First-principles data

- oxidation of the Ge–Si bond in the SiGe cluster model Ge(SiH3)(OH)2-SiH3 by H2O2 in aqueous solution, 6 further explicit waters, etchant at 1 mol/L, an alternative to the lowest path found, multistep oxidation: r2SCAN-D4/SMD//B3LYP-D4 (remark: this method missed its lab check; ωB97M-V's barriers for Ge and SiGe are far above those from measured etch rates) ΔG‡ at 25 °C (maximum rise in G from the reactants or any prior minimum) 65.1 kJ/mol
- aqueous cleavage of the Si-P bond of SiH2(OH)-PH2 (a cluster model of phosphorus-doped silicon) by water, 3 further explicit waters, in pure water, associative path: ωB97M-V/SMD//B3LYP-D4 (remark: this method missed its lab check) ΔG‡ at 25 °C (maximum rise in G from the reactants or any prior minimum) 99.1 kJ/mol, log10 of the Eyring rate constant per bond (s⁻¹) in pure water at 25 °C -4.6
- Si–N bond rupture upon HF attack on the silicon nitride model compound Si(NH2)3-NHSiF3 in aqueous media, 3 further explicit waters, etchant at 1 mol/L, associative path: PBE0-D3(BJ)/SMD//B3LYP-D4 (remark: this method missed its lab check; probably overstates the barrier, as another protonated group would leave first; ωB97M-V's Si-N barriers are far below those from measured etch rates) ΔG‡ at 25 °C (maximum rise in G from the reactants or any prior minimum) 87.8 kJ/mol, log10(k_Eyring/s⁻¹) per bond at 25 °C with 1 mol/L etchant -2.6
- the aqueous cleavage of the Ge-H bond of GeH(GeH3)2-H (a cluster model of germanium) by water (helped by NH3), 3 further explicit waters, etchant at 1 mol/L, direct path with no adduct: LC-ωPBE-D3(BJ)/SMD//B3LYP-D4 (remark: this method missed its lab check; ωB97M-V's barriers for Ge and SiGe are far above those from measured etch rates) ΔG‡ at 25 °C (maximum rise in G from the reactants or any prior minimum) 147.0 kJ/mol, log10(k_Eyring/s⁻¹) per bond at 25 °C with 1 mol/L etchant -13.0
- aqueous cleavage of the B-O bond of B(OH)2-OSi(OH)3 (a cluster model of borosilicate glass) by water (helped by NH4⁺), 3 further explicit waters, etchant at 1 mol/L, associative path: ωB97M-V/SMD//B3LYP-D4 (remark: this method missed its lab check) ΔG‡ at 25 °C (maximum rise in G from the reactants or any prior minimum) 65.8 kJ/mol, log10(k_Eyring/s⁻¹) per bond at 25 °C with 1 mol/L etchant 1.3, per-bond log_10(k_TST/L mol⁻¹ s⁻¹) at 25 °C in the dilute limit 1.3
- Ge(GeH3)2(OH)–H + HF reaction in water (Ge–H cleavage, germanium cluster model), 3 further explicit waters, etchant at 1 mol/L, an alternative to the lowest path found, associative path: PBE0-D3(BJ)/SMD//B3LYP-D4 (remark: this method missed its lab check; ωB97M-V's barriers for Ge and SiGe are far above those from measured etch rates) ΔG‡ at 25 °C (maximum rise in G from the reactants or any prior minimum) 120.6 kJ/mol
- reaction of SiH3-OH with the HF2⁻ ion in water that breaks the Si-O bond, 3 further explicit waters, etchant at 1 mol/L, associative path: LC-ωPBE-D3(BJ)/SMD//B3LYP-D4 (remark: this method missed its lab check) ΔG‡ at 25 °C (maximum rise in G from the reactants or any prior minimum) 61.5 kJ/mol, log10(k_Eyring/s⁻¹) per bond at 25 °C with 1 mol/L etchant 2.0
- the aqueous oxidation of the Ge-Si bond of Ge(SiH3)2F-SiH3 (a cluster model of SiGe) by H2O2, 3 further explicit waters, etchant at 1 mol/L, an alternative to the lowest path found, multistep oxidation: ωB97M-V/C-PCM//B3LYP-D4 (remark: this method missed its lab check; ωB97M-V's barriers for Ge and SiGe are far above those from measured etch rates) ΔG‡ at 25 °C (maximum rise in G from the reactants or any prior minimum) 117.8 kJ/mol
- the aqueous cleavage of the Y-O bond of Y(OH)2(H2O)-OY(OH)2(H2O) (a cluster model of Y2O3) by H3PO4, 3 further explicit waters, etchant at 1 mol/L, an alternative to the lowest path found, a path on which the metal first binds the new group: r2SCAN-D4/SMD//B3LYP-D4 (remark: this method missed its lab check; rough, as a constrained structure stands in for a saddle; the metal has fewer neighbors than in many solids, so may react far more easily than its film; the metal may hold too few waters; ωB97M-V's barriers on metals are below measured ones; forms with a further bridge, which can be much lower, were left out) ΔG‡ at 25 °C (maximum rise in G from the reactants or any prior minimum) 52.6 kJ/mol
- the aqueous cleavage of the Ga-As bond of Ga(OH)2(H2O)-AsH2 (a cluster model of GaAs) by OH⁻, 1 further explicit water, etchant at 1 mol/L, an alternative to the lowest path found, hydrolysis: r2SCAN-D4/SMD//B3LYP-D4 (remark: this method missed its lab check; the metal has fewer neighbors than in many solids, so may react far more easily than its film; the metal may hold too few waters; with so few waters the separated reactants lie too high, so the etchant seems too reactive; ωB97M-V's barriers on metals are below measured ones) ΔG‡ at 25 °C (maximum rise in G from the reactants or any prior minimum) 115.5 kJ/mol
- aqueous cleavage of the Si-N bond of Si(OPO(OH)2)(OH)2-NHSiH3 (a cluster model of nitride in phosphoric acid) by acid hydrolysis with H3O⁺, 3 further explicit waters, etchant at 1 mol/L, associative path: PBE0-D3(BJ)/SMD//B3LYP-D4 (remark: this method missed its lab check; ωB97M-V's Si-N barriers are far below those from measured etch rates) ΔG‡ at 25 °C (maximum rise in G from the reactants or any prior minimum) 20.8 kJ/mol, log10(k_Eyring/s⁻¹) per bond at 25 °C with 1 mol/L etchant 9.1
- hydrolysis of the Si–N bond in the silicon nitride cluster model Si(NH2)2F-NHSiH3 by water in aqueous solution, 3 further explicit waters, in pure water, associative path: DLPNO-CCSD(T)/CBS//B3LYP-D4 plus ωB97M-V/SMD solvation (remark: this method missed its lab check; ωB97M-V's Si-N barriers are far below those from measured etch rates) ΔG‡ at 25 °C (maximum rise in G from the reactants or any prior minimum) 74.7 kJ/mol, log10 of the Eyring rate constant per bond (s⁻¹) in pure water at 25 °C -0.3
- aqueous-phase silicon–nitrogen bond cleavage by HF with participation of H3O⁺ in hydrogen-rich nitride or polysilazane modeled as the SiH(NH2)2–NHSiH3 cluster, 3 further explicit waters, etchant at 1 mol/L, its parts already together, a second alternative to the lowest path found, associative path: LC-ωPBE-D3(BJ)/SMD//B3LYP-D4 (remark: this method missed its lab check; ωB97M-V's Si-N barriers are far below those from measured etch rates) ΔG‡ at 25 °C (maximum rise in G from the reactants or any prior minimum) 31.5 kJ/mol
- HF-induced splitting of YCl2(H2O)-OY(OH)2(H2O) (Y2O3 model cluster) at its Y–O bond under aqueous conditions, 3 further explicit waters, etchant at 1 mol/L, an alternative to the lowest path found, a path on which the metal first binds the new group: ωB97M-V/SMD//B3LYP-D4 (remark: this method missed its lab check; the metal has fewer neighbors than in many solids, so may react far more easily than its film; the metal may hold too few waters; ωB97M-V's barriers on metals are below measured ones; forms with a further bridge, which can be much lower, were left out) ΔG‡ at 25 °C (maximum rise in G from the reactants or any prior minimum) 51.3 kJ/mol
- aqueous-phase HBr attack that cleaves the Al–O bond of the Al-silicate model cluster Al(OH)2(H2O)-OSi(OH)3, 3 further explicit waters, etchant at 1 mol/L, its parts already together, a path on which the metal first binds the new group: ωB97M-V/C-PCM//B3LYP-D4 (remark: this method missed its lab check; the metal has fewer neighbors than in many solids, so may react far more easily than its film; the metal may hold too few waters; ωB97M-V's barriers on metals are below measured ones; forms with a further bridge, which can be much lower, were left out) ΔG‡ at 25 °C (maximum rise in G from the reactants or any prior minimum) 50.7 kJ/mol, log10 of the per-bond transition state theory rate in s⁻¹ at 25 °C with 1 M preformed etchant complex 3.9
- aqueous Si(NHSiH3)2(OH)-OSiH3 + HF reaction (Si–O cleavage, silicon oxynitride cluster model), 3 further explicit waters, etchant at 1 mol/L, associative path: ωB97M-V/C-PCM//B3LYP-D4 (remark: this method missed its lab check) ΔG‡ at 25 °C (maximum rise in G from the reactants or any prior minimum) 61.4 kJ/mol, log10(k_Eyring/s⁻¹) per bond at 25 °C with 1 mol/L etchant 2.0
- Si-H cleavage by HF2⁻(aq) in SiH(SiH3)2-H (cluster model for Si), 1 further explicit water, etchant at 1 mol/L, associative path: LC-ωPBE-D3(BJ)/SMD//B3LYP-D4 (remark: this method missed its lab check; B3LYP-D4 and ωB97M-V disagree, so the saddle may be misplaced; with so few waters the separated reactants lie too high, so the etchant seems too reactive) ΔG‡ at 25 °C (maximum rise in G from the reactants or any prior minimum) 97.0 kJ/mol, log10(k_Eyring/s⁻¹) per bond at 25 °C with 1 mol/L etchant -4.2
- Ge–Si bond cleavage in Ge(GeH3)2(OH)-SiH3 (a cluster model of SiGe) by HF2⁻ in aqueous solution, 3 further explicit waters, etchant at 1 mol/L, an alternative to the lowest path found, associative path: PBE0-D3(BJ)/SMD//B3LYP-D4 (remark: this method missed its lab check; ωB97M-V's barriers for Ge and SiGe are far above those from measured etch rates) ΔG‡ at 25 °C (maximum rise in G from the reactants or any prior minimum) 152.7 kJ/mol
- Ge–Ge bond scission by HF2⁻ in water for the germanium model cluster GeH2(OH)–GeH3, 3 further explicit waters, etchant at 1 mol/L, an alternative to the lowest path found, associative path: ωB97M-V/C-PCM//B3LYP-D4 (remark: this method missed its lab check; ωB97M-V's barriers for Ge and SiGe are far above those from measured etch rates) ΔG‡ at 25 °C (maximum rise in G from the reactants or any prior minimum) 123.4 kJ/mol
- oxidative attack of peracetic acid on the Ge–Si bond of GeH2(OH)–SiH3 (a cluster mimicking SiGe) in aqueous medium, 3 further explicit waters, etchant at 1 mol/L, multistep oxidation: r2SCAN-D4/SMD//B3LYP-D4 (remark: this method missed its lab check; ωB97M-V's barriers for Ge and SiGe are far above those from measured etch rates) ΔG‡ at 25 °C (maximum rise in G from the reactants or any prior minimum) 66.9 kJ/mol, log10(k_Eyring/s⁻¹) per bond at 25 °C with 1 mol/L etchant 1.1
- Ti(OH)3-NHTi(OH)3 + H2O reaction (aq, Ti–N cleavage, cluster model of oxidized Ti nitride surface), 3 further explicit waters, in pure water, hydrolysis: ωB97M-V/SMD//B3LYP-D4 (remark: this method missed its lab check; the metal has fewer neighbors than in many solids, so may react far more easily than its film; the metal may hold too few waters; ωB97M-V's barriers on metals are below measured ones; forms with a further bridge, which can be much lower, were left out) ΔG‡ at 25 °C (maximum rise in G from the reactants or any prior minimum) 18.6 kJ/mol, log10 of the Eyring rate constant per bond (s⁻¹) in pure water at 25 °C 9.5
- HF-induced splitting of WO2(OH)-OWO2OH (WO3 model cluster) at its W–O bond under aqueous conditions, 3 further explicit waters, etchant at 1 mol/L, a path on which the metal first binds the new group: ωB97M-V/C-PCM//B3LYP-D4 (remark: this method missed its lab check; the metal has fewer neighbors than in many solids, so may react far more easily than its film; the metal may hold too few waters; ωB97M-V's barriers on metals are below measured ones; forms with a further bridge, which can be much lower, were left out) ΔG‡ at 25 °C (maximum rise in G from the reactants or any prior minimum) 59.7 kJ/mol, log10(k_Eyring/s⁻¹) per bond at 25 °C with 1 mol/L etchant 2.3
- the aqueous cleavage of the Si-N bond of Si(NH2)3-NHSi(OH)3 (a cluster model of silicon nitride) by water, 3 further explicit waters, in pure water, an alternative to the lowest path found, associative path: PBE0-D3(BJ)/SMD//B3LYP-D4 (remark: this method missed its lab check; ωB97M-V's Si-N barriers are far below those from measured etch rates) ΔG‡ at 25 °C (maximum rise in G from the reactants or any prior minimum) 53.3 kJ/mol
- Si-C bond breaking by HF2⁻ in the water-solvated Si(CH3)3-CH3 cluster model of a low-permittivity organosilicate, 3 further explicit waters, etchant at 1 mol/L, an alternative to the lowest path found, direct path with no adduct: ωB97M-V/C-PCM//B3LYP-D4 (remark: this method missed its lab check) ΔG‡ at 25 °C (maximum rise in G from the reactants or any prior minimum) 225.2 kJ/mol